First-principles data

1. trigonal ZnBeSeTe (space group P3m1): r2SCAN+D3(BJ) conduction-band effective mass 0.17 m_e
2. Zn3S2Se (space group Imm2), -2% biaxial strain in the (010) plane: DFT (PBEsol) (remark: without LO-TO splitting) highest phonon wavenumber at q = 0 (without LO–TO splitting) 334 cm⁻¹
3. monoclinic Ni3PtGeSi3 (space group Pm), +2.4% biaxial strain in the (001) plane, other dimensions held: DFT (PBE) density of states within about 0.2 eV of the Fermi energy 0.315 states/eV per atom, E(ε) − E(0) 16.61 meV atom⁻¹, half-trace of the in-plane stress tensor (compression negative) 7.824 GPa
4. paraelectric NbLiO3, +1.5% biaxial strain in the (0001) plane: DFT (PBE) E(ε) − E(0) 3.582 meV atom⁻¹, half-trace of the in-plane stress tensor (compression negative) 3.763 GPa
5. cubic ordered BeSe0.75S0.25 (space group P-43m), -3% biaxial strain in the (111) plane: DFT (PBE) calculated bandgap energy 2.33 eV
6. cubic CoNb (space group Pm-3m), +1% uniaxial strain along [111], other dimensions held: DFT (PBEsol) mean nearest-neighbour distance 2.631 Å, shortest Nb–neighbor distance in the first coordination shell 2.631 Å, distance from Nb to its farthest first-shell neighbor 2.654 Å
7. orthorhombic ordered Si0.1Ge0.9 (space group Imm2): PET-OMat-S (machine-learned potential) lowest Γ-point phonon frequency excluding acoustic modes (imaginary reported as negative) 65.94 cm⁻¹
8. tetragonal Ni3Pt2Fe3 (space group P4mm): MACE-MPA-0 (machine-learned potential) bulk elastic modulus 197 GPa